{"compound": "Al(N(CH3)2)3 adsorbed on Al-terminated RuAl(100) precovered with 1.9 tmm per nm²", "system": "1.61 nm² cell, tmm: trimethylenemethane", "method": "rev-vdW-DF2", "shortest bond from adsorbate Al to surface Ru [Å]": 2.66, "shortest bond from adsorbate Al to surface Al [Å]": 2.69, "shortest bond from adsorbate N to surface Al [Å]": 2.00, "longest Al-N bond length within the adsorbate [Å]": 2.01, "longest C-N bond length within the adsorbate [Å]": 1.48}
{"compound": "AlH3(N(CH3)3) adsorbed on Ru(0001) precovered with 3.1 Me-amd per nm²", "system": "1.59 nm² cell, Me-amd: N,N'-dimethylacetamidinate", "method": "rev-vdW-DF2", "shortest bond from adsorbate Al to surface Ru [Å]": 2.44, "shortest bond from adsorbate H to surface Ru [Å]": 1.71, "Al-N bond length within the adsorbate [Å]": 2.10, "longest C-N bond length within the adsorbate [Å]": 1.49, "longest Al-H bond length within the adsorbate [Å]": 1.84}